Crystal, Space group, Case, Method, Remark, Result
wurtzite GaN, P63mc, "Al on Ga's site next to B on Ga's site, charge +1, spin 1/2, about Cs symmetry, nucleus: B with 3 N at 1.53 Å, part of the defect, 2.77 Å from the atom with the most spin", r²SCAN on HSE06 geometries, in a test radical the isotropic part was over 25% off the all-electron value, isotropic ¹¹B hyperfine coupling a -0.10 MHz; axial ¹¹B hyperfine coupling b (A∥ = a + 2b) 0.47 MHz
BN, F-43m, "Mn on B's site, charge -1, spin 5/2, about Td symmetry, nucleus: B with 4 N at 1.56 to 1.57 Å, 3.61 Å from the atom with the most spin, mean of 6 alike", r²SCAN on HSE06 geometries, in a test radical the isotropic part was over 25% off the all-electron value, isotropic ¹¹B hyperfine coupling a -0.06 MHz; axial ¹¹B hyperfine coupling b (A∥ = a + 2b) 0.53 MHz
w-aluminium nitride, -, "B–Ca defect pair (B_Al–Ca_Al), charge 0, spin 1/2, about Cs symmetry, nucleus: B with 3 N at 1.44 to 1.54 Å, part of the defect, 2.84 Å from the atom with the most spin", PBEsol on HSE06 geometries, -, isotropic ¹¹B hyperfine coupling a 1.44 MHz; axial ¹¹B hyperfine coupling b (A∥ = a + 2b) 0.56 MHz; quadrupole coupling eQVzz/h of ¹¹B 3.14 MHz; net spin on the atom (in its Voronoi cell) 0.002 electrons
4H-carborundum, -, "B–Ga defect pair (B_Si–Ga_Si), 4H polytype, charge -1, spin 1/2, on the hexagonal site of Si and the hexagonal site of Si, about C1 symmetry, nucleus: B with 4 C at 1.67 to 1.82 Å, part of the defect, 1.67 Å from the atom with the most spin", r²SCAN on HSE06 geometries, in a test radical the isotropic part was over 25% off the all-electron value, isotropic ¹¹B hyperfine coupling a -19.9 MHz; axial ¹¹B hyperfine coupling b (A∥ = a + 2b) 1.56 MHz
sinoite (disilicon dinitride oxide), -, "B–P defect pair (B_Si–P_Si), charge +1, spin 1/2, about C1 symmetry, nucleus: B with 1 O at 1.43 Å and 3 N at 1.54 to 1.66 Å, part of the defect, 1.66 Å from the atom with the most spin", DD-PBE0 on HSE06 geometries, not fully relaxed, isotropic ¹¹B hyperfine coupling a -16.6 MHz; axial ¹¹B hyperfine coupling b (A∥ = a + 2b) 2.11 MHz; quadrupole coupling eQVzz/h of ¹¹B -1.08 MHz; net spin on the atom (in its Voronoi cell) -0.012 electrons
α-quartz silicon(IV) oxide, P3221, "B–S defect pair (B_Si–S_O), charge 0, spin 1/2, about C1 symmetry, nucleus: B with 3 O at 1.37 Å, part of the defect, 2.52 Å from the atom with the most spin", DD-PBE0 on HSE06 geometries, -, isotropic ¹¹B hyperfine coupling a -0.78 MHz; axial ¹¹B hyperfine coupling b (A∥ = a + 2b) 0.84 MHz; quadrupole coupling eQVzz/h of ¹¹B 3.43 MHz; net spin on the atom (in its Voronoi cell) -0.003 electrons